Q: What does r²SCAN+D3(BJ) give for cubic Na2Te [Fm-3m, No. 225] (under 4 GPa) (remark: doubtful)?
A: The direction-averaged hole mass m_h (harmonic mean) is 0.698 mₑ.

Task: estimate the LDA result for trigonal YScGaN3 [P3m1, No. 156].
Answer: direction-averaged hole mass m_h (harmonic mean) 0.650 mₑ

Q: What does PBE give for cubic CsAu [Pm-3m, No. 221] (-3.6% uniaxial strain parallel to [001])?
A: The direction-averaged hole mass m_h (harmonic mean) is 0.142 mₑ.

Task: estimate the optB88-vdW result for tetragonal B2NP [P-4m2, No. 115].
Answer: direction-averaged hole mass m_h (harmonic mean) 0.304 mₑ, Voigt–Reuss–Hill shear modulus 208.0 GPa, Hill Young's modulus E_H 471.9 GPa, single-crystal elastic constant C11 493.0 GPa and single-crystal elastic constant C12 30.34 GPa